Calculated properties

VGeP (I4mm) by GW (G0W0 from PBEsol) → computed E_gap 0.0 eV